Calculated properties

With r2SCAN, we obtain for a neutral tin vacancy defect (Vac(Sn)) (site 2 of 3) in Sn4Rh3InSr2 (P-4m2, #115) (30-atom supercell) an average nearest-neighbor outward relaxation at the defect site of 0.009 Å and a maximum displacement of a host atom from its unrelaxed position of 0.165 Å.
Calculations on a neutral tellurium vacancy defect (Vac(Te)) (next to 5 Ag and 1 Sb) in Ag3SbTe4 (C2/m, #12) (24-atom supercell) with r2SCAN yield an average nearest-neighbor outward relaxation at the defect site of 0.127 Å and a maximum displacement of a host atom from its unrelaxed position of 0.628 Å.
Calculations on a neutral indium vacancy defect (Vac(In)) (site 6 of 8) in ordered InP0.5As0.375Sb0.125 (Cm, #8) (32-atom supercell) with r2SCAN yield an average nearest-neighbor outward relaxation at the defect site of -0.233 Å and a maximum displacement of a host atom from its unrelaxed position of 0.390 Å.
With r2SCAN, we obtain for a neutral Ga-on-Sb antisite (next to 4 Ga) in GaAlAsSb (P3m1) (36-atom cell) an average nearest-neighbor outward relaxation at the defect site of -0.157 Å and a maximum displacement of a host atom from its unrelaxed position of 0.179 Å.
With r2SCAN, we obtain for a neutral barium vacancy defect (Vac(Ba)) (next to 2 Au and 1 Rh) in CuAu2RhBa8 (P2/m, #10) (24-atom supercell) an average nearest-neighbor outward relaxation at the defect site of 0.127 Å and a maximum displacement of a host atom from its unrelaxed position of 0.396 Å.
With r2SCAN, we obtain for neutral antisite strontium on the calcium sublattice (Sr(Ca)) in Na3Sr2CaSb2Bi (Amm2, #38) (36-atom supercell) an average nearest-neighbor outward relaxation at the defect site of 0.028 Å and a maximum displacement of a host atom from its unrelaxed position of 0.052 Å.
Calculations on a neutral Ga vacancy (site 3 of 3) in InGa5As6 (P-4m2) (24-atom cell) with PBEsol yield an average nearest-neighbor outward relaxation at the defect site of -0.204 Å and a maximum displacement of a host atom from its unrelaxed position of 0.383 Å.
With r2SCAN, we obtain for a neutral Al vacancy (next to 6 Al, 2 Cu and 2 Pt) in Pt3Cu2Al10 (I4/mmm) (30-atom cell) an average nearest-neighbor outward relaxation at the defect site of 0.001 Å and a maximum displacement of a host atom from its unrelaxed position of 0.043 Å.
With HSE06, we obtain for a neutral sulfur vacancy defect (Vac(S)) (site 2 of 2) in ordered CdS0.4Se0.6 (Cm, #8) (30-atom supercell) an average nearest-neighbor outward relaxation at the defect site of -0.209 Å and a maximum displacement of a host atom from its unrelaxed position of 0.693 Å.
Calculations on a neutral As-on-P antisite (site 4 of 5) in In2Al4P5As (P3m1) (48-atom cell) with r2SCAN yield an average nearest-neighbor outward relaxation at the defect site of 0.052 Å and a maximum displacement of a host atom from its unrelaxed position of 0.066 Å.
With r2SCAN, we obtain for a neutral iridium vacancy defect (Vac(Ir)) in Ir2Sr2O7 (Fd-3m, #227) (44-atom supercell) (remark: doubtful) an average nearest-neighbor outward relaxation at the defect site of 0.162 Å and a maximum displacement of a host atom from its unrelaxed position of 0.192 Å.
With r2SCAN, we obtain for a neutral sulfur vacancy defect (Vac(S)) (site 1 of 4) in ZnCd5S4Te2 (P3m1, #156) (36-atom supercell) an average nearest-neighbor outward relaxation at the defect site of -0.353 Å and a maximum displacement of a host atom from its unrelaxed position of 0.767 Å.
Calculations on a neutral O vacancy (next to 2 Hf and 1 Ti) in Hf2TiGeO8 (P2/m) (24-atom cell) with HSE06 yield an average nearest-neighbor outward relaxation at the defect site of -0.032 Å and a maximum displacement of a host atom from its unrelaxed position of 0.153 Å.
With r2SCAN, we obtain for a neutral tungsten vacancy defect (Vac(W)) in NiWTi2 (P4/mmm, #123) (32-atom supercell) (remark: doubtful: a label or description may not fit the structure that was computed) an average nearest-neighbor outward relaxation at the defect site of -0.044 Å.
Calculations on a neutral cadmium vacancy defect (Vac(Cd)) (site 2 of 3) in Zn3Cd3Se5Te (Cm, #8) (36-atom supercell) with r2SCAN yield an average nearest-neighbor outward relaxation at the defect site of -0.266 Å and a maximum displacement of a host atom from its unrelaxed position of 0.290 Å.
Calculations on neutral antisite iron on the indium sublattice (Fe(In)) in InZnFe6N2 (Fm-3m, #225) (40-atom supercell) with PBEsol yield an average nearest-neighbor outward relaxation at the defect site of -0.067 Å and a maximum displacement of a host atom from its unrelaxed position of 0.067 Å.
With r2SCAN, we obtain for a neutral Zn-on-Al antisite in LaPd4ZnAl2 (R-3m) (32-atom cell) an average nearest-neighbor outward relaxation at the defect site of 0.023 Å and a maximum displacement of a host atom from its unrelaxed position of 0.032 Å.
With r2SCAN, we obtain for a neutral hafnium vacancy defect (Vac(Hf)) in HfAg2RbCsSe4 (P2, #3) (36-atom supercell) an average nearest-neighbor outward relaxation at the defect site of -0.295 Å and a maximum displacement of a host atom from its unrelaxed position of 1.102 Å.
With r2SCAN, we obtain for neutral antisite silver on the niobium sublattice (Ag(Nb)) in NbAg3Se2Te2 (Cmm2, #35) (32-atom supercell) an average nearest-neighbor outward relaxation at the defect site of 0.135 Å and a maximum displacement of a host atom from its unrelaxed position of 0.201 Å.
Calculations on a neutral tantalum vacancy defect (Vac(Ta)) in Mo5Ta3 (Im-3m, #229) (32-atom supercell) with r2SCAN yield an average nearest-neighbor outward relaxation at the defect site of -0.054 Å and a maximum displacement of a host atom from its unrelaxed position of 0.055 Å.
With HSE06, we obtain for a neutral magnesium vacancy defect (Vac(Mg)) (site 2 of 2) in SnPbMg2S4 (P2/m, #10) (32-atom supercell) an average nearest-neighbor outward relaxation at the defect site of 0.250 Å and a maximum displacement of a host atom from its unrelaxed position of 0.391 Å.
Calculations on a neutral Ru-on-V antisite (site 1 of 2) in V2Ru3Ir3 (Pm) (32-atom cell) with r2SCAN yield an average nearest-neighbor outward relaxation at the defect site of 0.004 Å and a maximum displacement of a host atom from its unrelaxed position of 0.016 Å.
Calculations on a neutral cesium vacancy defect (Vac(Cs)) in AgCsF3 (Cmmm, #65) (30-atom supercell) with r2SCAN yield an average nearest-neighbor outward relaxation at the defect site of 0.064 Å and a maximum displacement of a host atom from its unrelaxed position of 0.097 Å.
With r2SCAN, we obtain for neutral antisite scandium on the gallium sublattice (Sc(Ga)) in AlGaScN3 (P63mc, #186) (36-atom supercell) an average nearest-neighbor outward relaxation at the defect site of 0.113 Å and a maximum displacement of a host atom from its unrelaxed position of 0.143 Å.
With r2SCAN, we obtain for a neutral Al-on-Pt antisite (12-fold site) in Pt2PdAl (Fmmm) (32-atom cell) an average nearest-neighbor outward relaxation at the defect site of -0.014 Å and a maximum displacement of a host atom from its unrelaxed position of 0.165 Å.
Calculations on a neutral N vacancy (next to 1 Al, 4 Sc and 1 Y) in YSc2AlN4 (Cmmm) (32-atom cell) with r2SCAN yield an average nearest-neighbor outward relaxation at the defect site of 0.076 Å and a maximum displacement of a host atom from its unrelaxed position of 0.154 Å.
Calculations on a neutral As vacancy in Ta3B2As (P63/mmc) (36-atom cell) with r2SCAN yield an average nearest-neighbor outward relaxation at the defect site of 0.033 Å and a maximum displacement of a host atom from its unrelaxed position of 0.041 Å.
With r2SCAN, we obtain for neutral antisite silicon on the zinc sublattice (Si(Zn)) in ZnAgCaSi2 (I-4m2, #119) (25-atom supercell) an average nearest-neighbor outward relaxation at the defect site of -0.053 Å and a maximum displacement of a host atom from its unrelaxed position of 0.067 Å.
With r2SCAN, we obtain for neutral antisite iridium on the rhodium sublattice (Ir(Rh)) in RhIrY2 (P4/mmm, #123) (32-atom supercell) an average nearest-neighbor outward relaxation at the defect site of 0.000 Å and a maximum displacement of a host atom from its unrelaxed position of 0.009 Å.
Calculations on a neutral chlorine vacancy defect (Vac(Cl)) in BiCdKCl6 (P312, #149) (27-atom supercell) with HSE06 yield an average nearest-neighbor outward relaxation at the defect site of 0.113 Å and a maximum displacement of a host atom from its unrelaxed position of 0.442 Å.
With r2SCAN, we obtain for neutral antisite molybdenum on the aluminum sublattice (Mo(Al)) in MoAl2Sr3O9 (P-3m1, #164) (45-atom supercell) an average nearest-neighbor outward relaxation at the defect site of 0.022 Å and a maximum displacement of a host atom from its unrelaxed position of 0.115 Å.
Calculations on a neutral iron vacancy defect (Vac(Fe)) in IrFeCa2O6 (C2/m, #12) (40-atom supercell) with r2SCAN (remark: not the ground state) yield an average nearest-neighbor outward relaxation at the defect site of 0.090 Å and a maximum displacement of a host atom from its unrelaxed position of 0.233 Å.